DFT results

## Pd9AgZn2 in P4/mmm, no. 123
r2SCAN results
bulk modulus B: 166 GPa

## Ca4Pd2Ag5 in P2/m
r2SCAN results
bulk resistivity times mean free path along the axis where the product is largest: 22.3 ×10⁻¹⁶ Ω m²

## Ba2GaGeP in P21/m, no. 11
r2SCAN+rVV10 results
shear modulus μ: 16.6 GPa
elastic modulus: 42.5 GPa
negative ratio of transverse to axial strain: 0.28
calculated density: 4.65 g cm⁻³
K: 32.0 GPa
universal anisotropic index: 1.3

## Ge2As2Se5 in P-3m1
r2SCAN+rVV10 results
splitting of the top two valence bands: 0.31 eV

## C5H11Cl2O3V in P-1, no. 2
r2SCAN+rVV10 shifted to the HSE06 gap results
threshold energy for direct absorption of 1 per micrometer: 3.44 eV
calculated E_onset − Eg: 0.03 eV
threshold energy for direct absorption of 10 per micrometer: 3.91 eV
α_direct at λ = 589 nm: 0.00 per μm
maximum theoretical PV efficiency for a 0.5-micrometer-thick absorber (direct absorption only): 1.3 %

## K2Ag3F8 in P4/mmm, no. 123
r2SCAN results
ΔEf: -1.85 eV/atom

## MgGaAlTe2Se2 in P1, no. 1
r2SCAN+rVV10 results
ΔEf: -0.82 eV/atom

## YAg7Zn5 in Imm2, no. 44
r2SCAN results
absorption cross section per particle volume (C_abs/V) for a small sphere immersed in water, 400 to 700 nm: 23 μm²/μm³
absorption cross section per particle volume (C_abs/V) for a small sphere immersed in water, 700 to 1350 nm: 2.4 μm²/μm³

## C14H12Br4 in P-1
r2SCAN+rVV10 results
C 2p orbital occupancy per atom: 3.1
H 1s orbital occupancy per atom: 0.7
occupied H 1s band centre relative to the VBM: -5.98 eV
Br 4p orbital occupancy per atom: 5.2
occupied Br 4p band centre relative to the VBM: -2.02 eV

## La2PdAl7 in I41md
r2SCAN results
L* value: 81
a* (CIELAB colour): 1
CIE b*: 0.00
C*ab: 2

## BiSb2 in C2/m, no. 12
r2SCAN+rVV10 results
volume: 34.3 Å3/atom

## RbYbInTe3 in Cmcm
r2SCAN+rVV10 results
Yb 5d partial density of states at the Fermi level per eV per Yb atom: 0.023
Yb 4f partial density of states at the Fermi level per eV per Yb atom: 2.86
In 5s partial density of states at the Fermi level per eV per In atom: 0.12
In 5p partial density of states at the Fermi level per eV per In atom: 0.041
Te 5s partial density of states at the Fermi level per eV per Te atom: 0.006
Te 5p partial density of states at the Fermi level per eV per Te atom: 0.050

## Pd5Cu2Ag in I4/mmm
r2SCAN results
volume: 14.4 Å3/atom

## Ba3PdIn3Sn2 in P-62m, no. 189
r2SCAN results
wavelength of the dip in R(λ): 560 nm
dip reflectance: 48 %

## KAgSn2Cl6 in P1, no. 1
r2SCAN+rVV10 results
me* (23° from a*): 0.77 m0
effective mass of electrons at an angle of 13° to the crystallographic c axis: 1.2 m0
me* at 19° from b: 2.1 m0

## EuFeP2O7 in P-1, no. 2
r2SCAN+U results
μ_Eu: 6.72 μ_B
μ_Fe: -3.41 μ_B

## NaCaVF6 in P42nm, no. 102
r2SCAN+U results
μ_0M_s: 0.19 T

## Fe(SO4)2 in C2/m, no. 12
r2SCAN+U+rVV10 results
plasma frequency: 0.87 eV
√⟨v_F²⟩: 1.51 ×10⁵ m/s
ρλ: 107 ×10⁻¹⁶ Ω m²
lowest free-carrier plasma energy: 0.15 eV
maximum Drude plasma frequency: 1.23 eV
product of bulk resistivity and mean free path (ρ0λ) along the optimal axis: 54.4 ×10⁻¹⁶ Ω m²

## La3RuSn in P-1, no. 2
r2SCAN results
ΔEf: -0.58 eV/atom

## Zn3PCl3 in Pm, no. 6
r2SCAN+rVV10 results
⟨q_Bader⟩(Zn): 0.91 e
⟨q_Bader⟩(P): -0.87 e
⟨q_Bader⟩(Cl): -0.63 e

## Pd3Cu4Au in P4/mmm, no. 123
r2SCAN results
ε2 at 0.5 eV excluding the intraband (Drude) term: 37
ε2 at 0.75 eV excluding the intraband (Drude) term: 36
ε2 at 1 eV excluding the intraband (Drude) term: 32
ε2 at 1.25 eV excluding the intraband (Drude) term: 32
ε2 at 1.5 eV excluding the intraband (Drude) term: 27
ε2 at 2 eV excluding the intraband (Drude) term: 16

## C9H14ClNO6 in C2/c
r2SCAN+rVV10 results
volume: 8.9 Å3/atom

## CaPt6Ga4 in P-6m2, no. 187
r2SCAN results
absorption cross section per particle volume (C_abs/V) for a small sphere immersed in water, 400 to 700 nm: 16 μm²/μm³
absorption cross section per particle volume (C_abs/V) for a small sphere immersed in water, 700 to 1350 nm: 5.4 μm²/μm³

## BaAuGa2Ge in I4mm, no. 107
r2SCAN results
Ba 5d partial density of states at the Fermi level per eV per Ba atom: 0.36
Au 5d partial density of states at the Fermi level per eV per Au atom: 0.085
Ga 4s partial density of states at the Fermi level per eV per Ga atom: 0.076
Ga 4p partial density of states at the Fermi level per eV per Ga atom: 0.32
Ge 4s partial density of states at the Fermi level per eV per Ge atom: 0.017
Ge 4p partial density of states at the Fermi level per eV per Ge atom: 0.29

## Mg2Ni3In2 in R-3m
r2SCAN results
volume: 16.0 Å3/atom

## BaPd2InSn in P4/nmm
r2SCAN results
L* value: 86
a* (CIELAB colour): -3
CIE b*: 24
C*ab: 24

## Yb2O2(CN2) in P-3m1, no. 164
r2SCAN results
elastic modulus c11: 199 GPa
elastic modulus c12: 94.6 GPa
elastic modulus c13: 92.9 GPa
elastic modulus c33: 262 GPa
elastic modulus c44: 4.1 GPa
elastic modulus c14: -4.2 GPa

## Ti3CoRh2 in P4/mmm
r2SCAN results
electronic density of states at the Fermi level N(EF): 0.90 per eV per atom

## PaZrN3 in C2/m, no. 12
HSE06 results
calculated minimum vertical gap between the valence and conduction bands: 2.50 eV
calculated energy gap including spin-orbit interaction: 2.25 eV
calculated Eg^dir (with SOC): 2.49 eV

## TiPdPb in F-43m
r2SCAN results
elastic modulus c11: 162 GPa
elastic modulus c12: 97.5 GPa
elastic modulus c44: 47.8 GPa

## RbTlI2 in P4/mmm, no. 123
HSE06 results
calculated minimum vertical gap between the valence and conduction bands: 3.03 eV
calculated energy gap including spin-orbit interaction: 2.06 eV
calculated Eg^dir (with SOC): 2.33 eV

## BaNbAsO6 in P312, no. 149
r2SCAN results
volume: 14.7 Å3/atom